Within r2SCAN meta-GGA, an ordered alloy with Pt on 1 of 16 Mo sites in Mo [Im-3m] (neutral Mo15Pt cell of symmetry Pm-3m, in tension along [100], other stresses relaxed) (remark: not checked against measurements; earlier instabilities weren't tested) is found to have an ideal tensile strength σ_ideal at the first Cauchy stress maximum of 22.7 GPa, a critical engineering strain εc at peak tensile stress of 11.2 % and an ideal tensile strength change (σ_alloy − σ_host)/σ_host of -28.2 %.
Within RPBE, ZrN [Fm-3m, no. 225] ([100] tensile test under a steady hydrostatic tensile preload of 2 GPa, otherwise free to deform, stress and strain zeroed after preloading) (remark: not checked against measurements; in r2SCAN an instability sets in before the peak) is found to have an ideal tensile strength σ_ideal at the first Cauchy stress maximum of 23.9 GPa and a critical engineering strain εc at peak tensile stress of 12.5 %.
Within r2SCAN meta-GGA, an ordered alloy with Ti on 1 of 16 Ru sites in Ru [P63/mmc] (neutral Ru15Ti cell of symmetry P-6m2, in tension along [0001], other stresses relaxed) (remark: not checked against measurements; run without spin, though a magnetic state lies lower at the highest stress; earlier instabilities weren't tested; the pure host has one before its peak) is found to have an ideal tensile strength σ_ideal at the first Cauchy stress maximum of 36.7 GPa, a critical engineering strain εc at peak tensile stress of 12.5 % and an ideal tensile strength change (σ_alloy − σ_host)/σ_host of -19.4 %.
Within r2SCAN meta-GGA, FeAl [Pm-3m, no. 221] (under [110] uniaxial tensile stress) (remark: this method missed its lab check; a lower, probably false magnetic state was set aside; run without spin, though a magnetic state lies lower at the highest stress; in r2SCAN an instability sets in before the peak) is found to have an ideal tensile strength σ_ideal at the first Cauchy stress maximum of 41.6 GPa and an ideal strength normalized by Young's modulus of 0.133.